Calculated properties

| Crystal | Space group | Theory | Formation energy referenced to the R3m phases of LiInSe2 and LiGaSe2 [meV per atom] |
|---|---|---|---|
| rhombohedral Ga3InLi4Se8 | R3m | PBE | 0.709 |